Computed values

the gas-phase ion-pair formation e⁻ + Rh(NH2) → Rh⁺ + NH2⁻ + e⁻ was studied in CCSD(T)//ωB97X-D3(BJ) (remark: not checked against measurements; an atom's spin-orbit lowering may be too small), where its E_th (thermochemical, 0 K) equals 9.26 eV.
the gas-phase dissociative ionization e⁻ + In(MeCp)Me → InMe + MeCp⁺ + 2 e⁻ was studied in ωB97M-V//ωB97X-D3(BJ) (remark: not checked against measurements; a ground state's spin is unsure), where its E_th (thermochemical, 0 K) equals 9.08 eV.
Within ωB97M-V//ωB97X-D3(BJ), the gas-phase dissociative ionization e⁻ + TeI4 → TeI3⁺ + I + 2 e⁻ (remark: not checked against measurements) is found to have an E_th (thermochemical, 0 K) of 8.22 eV.
Within PBE0-D3(BJ)//ωB97X-D3(BJ), the NH₂⁻ + ZrCl fragmentation channel in DEA to gaseous ZrCl(NH₂) (remark: not checked against measurements; a ground state's spin is unsure) is found to have an E_th (thermochemical, 0 K) of 3.80 eV.
Within PBE0-D3(BJ)//ωB97X-D3(BJ), the gas-phase ion-pair formation e⁻ + SiCpH3 → SiH3⁺ + Cp⁻ + e⁻ (remark: not checked against measurements) is found to have an E_th (thermochemical, 0 K) of 9.35 eV.
the gas-phase dissociative electron attachment e⁻ + Se(NEtMe)(OH) → Se(NEtMe)⁻ + OH was studied in CCSD(T)//ωB97X-D3(BJ) (remark: not checked against measurements), where its E_th (thermochemical, 0 K) equals 1.10 eV.
the gas-phase dissociative ionization e⁻ + tBu → CMe2 + CH3⁺ + 2 e⁻ (parent molecule: tert-butyl radical) was studied in r2SCAN-D4//ωB97X-D3(BJ) (remark: not checked against measurements; a ground state's spin is unsure), where its E_th (thermochemical, 0 K) equals 14.26 eV.
the gas-phase dissociative ionization e⁻ + GaF2(NH2) → GaF(NH2) + F⁺ + 2 e⁻ was studied in r2SCAN-D4//ωB97X-D3(BJ) (remark: not checked against measurements), where its E_th (thermochemical, 0 K) equals 22.84 eV.
Within r2SCAN-D4//ωB97X-D3(BJ), the gas-phase electron-impact dissociative ionization e + AlFBr → AlBr⁺ + F + 2e (remark: not checked against measurements) is found to have an E_th (thermochemical, 0 K) of 13.72 eV.
the gas-phase ion-pair formation e⁻ + NiCl2(NH3) → NiCl(NH3)⁺ + Cl⁻ + e⁻ was studied in r2SCAN-D4//ωB97X-D3(BJ) (remark: not checked against measurements), where its E_th (thermochemical, 0 K) equals 7.60 eV.
Within ωB97M-V//ωB97X-D3(BJ), I atom loss on electron ionization of gaseous RhI₄ leaving a rearranged RhI₃⁺ cation and 2 free electrons (remark: not checked against measurements; a ground state's spin is unsure) is found to have an E_th (thermochemical, 0 K) of 9.84 eV.
the gas-phase electron-impact dissociative ionization e + IrCl₃Br → IrCl₃⁺ + Br + 2e was studied in r2SCAN-D4//ωB97X-D3(BJ) (remark: not checked against measurements; includes a large, rough spin-orbit shift; a ground state's spin is unsure), where its E_th (thermochemical, 0 K) equals 11.34 eV.
the gas-phase dissociative ionization e⁻ + SnH2(NMe3) → SnH2 + NMe3⁺ + 2 e⁻ was studied in B2GP-PLYP-D3(BJ)//ωB97X-D3(BJ) (remark: not checked against measurements), where its E_th (thermochemical, 0 K) equals 8.81 eV.
Within CCSD(T)//ωB97X-D3(BJ), CoBr(CO)⁻ formation through loss of neutral CO in DEA to gaseous CoBr(CO)₂ (remark: not checked against measurements) is found to have an E_th (thermochemical, 0 K) of -1.05 eV.
the gas-phase dissociative ionization e⁻ + SnH2(NMe2)2 → SnH2(NMe2) + NMe2⁺ + 2 e⁻ was studied in PBE0-D3(BJ)//ωB97X-D3(BJ) (remark: not checked against measurements; a ground state's spin is unsure; the ion is taken intact, though it has a lower isomer), where its E_th (thermochemical, 0 K) equals 10.97 eV.
Within PBE0-D3(BJ)//ωB97X-D3(BJ), the gas-phase ion-pair formation e⁻ + AlCl3(SMe2) → AlCl3⁻ + Me2S⁺ + e⁻ (remark: not checked against measurements) is found to have an E_th (thermochemical, 0 K) of 8.33 eV.
the gas-phase dissociative ionization e⁻ + AlMe(iBu) → AlMe⁺ + iBu + 2 e⁻ was studied in B2GP-PLYP-D3(BJ)//ωB97X-D3(BJ) (remark: not checked against measurements), where its E_th (thermochemical, 0 K) equals 9.38 eV.
Within r2SCAN-D4//ωB97X-D3(BJ), the gas-phase dissociative electron attachment e⁻ + ReOBr → ReBr + O⁻ (remark: not checked against measurements; includes a large, rough spin-orbit shift; a ground state's spin is unsure) is found to have an E_th (thermochemical, 0 K) of 5.50 eV.
Within CCSD(T)//ωB97X-D3(BJ), the gas-phase dissociative ionization e⁻ + GeMeCl3 → GeMeCl2⁺ + Cl + 2 e⁻ (remark: not checked against measurements) is found to have an E_th (thermochemical, 0 K) of 11.71 eV.
Within CCSD(T)//ωB97X-D3(BJ), the gas-phase dissociative electron attachment e⁻ + CoClBr → CoBr + Cl⁻ (remark: not checked against measurements) is found to have an E_th (thermochemical, 0 K) of 0.76 eV.
Within r2SCAN-D4//ωB97X-D3(BJ), the ionizing electron collision that splits a free ZnF molecule to give F + Zn⁺ + 2e (remark: not checked against measurements) is found to have an E_th (thermochemical, 0 K) of 12.55 eV.
Within r2SCAN-D4//ωB97X-D3(BJ), the gas-phase dissociative ionization e⁻ + HONO → NO2⁺ + H + 2 e⁻ (parent molecule: nitrous acid) is found to have an E_th (thermochemical, 0 K) of 12.61 eV.
the gas-phase ion-pair formation e⁻ + SnMe(CF3) → SnMe⁺ + CF3⁻ + e⁻ was studied in ωB97M-V//ωB97X-D3(BJ) (remark: not checked against measurements), where its E_th (thermochemical, 0 K) equals 7.42 eV.
Within ωB97M-V//ωB97X-D3(BJ), electron-impact ion-pair formation from gas-phase RuI(CO)₂ giving Ru(CO)₂⁺ and I⁻ (remark: not checked against measurements) is found to have an E_th (thermochemical, 0 K) of 7.10 eV.